compound, space group, system, method, remark, result
Fe8Al2Si, C2/m, "(001) surface, 15.8 Å film", DFT-r2SCAN, doubtful: it includes the strain energy of another functional's geometry, surface formation energy 2.26 J/m²
barium strontium iridium oxide Ba3SrIr2O9, P-3m1, -, MACE-MPA-0 (machine-learned potential), -, atomic volume 16.6 Å3/atom
Zn3V2O8, Cmce, "Ir substituting for Zn (site 2 of 2), 1 in 6", r2SCAN+D3(BJ)-ATM, -, total magnetization of the cell 1 Bohr magnetons; maximum local spin moment 0.342 Bohr magnetons
Cs2GeAs2, Ibam, "Te substituting for As, 1 in 12", r2SCAN+rVV10, -, total magnetization of the cell 1 Bohr magnetons; maximum local spin moment 0.123 Bohr magnetons